* HfZrTi2O8 (P2): GGA-PBEsol me* 2.08 m₀
* cubic VCsF₃, neutral vacant fluorine site, 40-atom simulation cell: r²SCAN M_tot per cell 1 μB, maximum local spin moment 2.608 μB
* Ca2MoO5 (C2), (100) surface, 12.9 Å film: HSE nearest-neighbor distance averaged over all atoms 1.935 Å, film thickness t from the outermost nuclear positions 11.83 Å, minimum interatomic distance 1.757 Å
* Pd₃Ca₂Sb₂ (#12), neutral vacant antimony site, 28-atom simulation cell: MGGAC average DOS within approximately ±0.4 eV of the Fermi level 0.365 states/eV per atom
* GaRh₄LiO₈ (#216), neutral gallium-on-lithium antisite, 56-atom simulation cell: r²SCAN computed widest band gap in the vicinity of the Fermi level 0.948 eV, computed E_LUMO − E_HOMO 0.000 eV
* Al₅Pd (#140), neutral vacant palladium site, 48-atom simulation cell, Al-rich chemical potentials: HSE (remark: doubtful: it includes the strain energy of another functional's geometry) E_f 1.4 eV
* Na₂FrAsS₄ (#121), (100) surface, film thickness 3.6 Å: HISS ionization potential 6.4 eV
* Au3InSnBi (R3), neutral In-on-Bi antisite, 24-atom cell: HSE average DOS within approximately ±0.4 eV of the Fermi level 0.366 states/eV per atom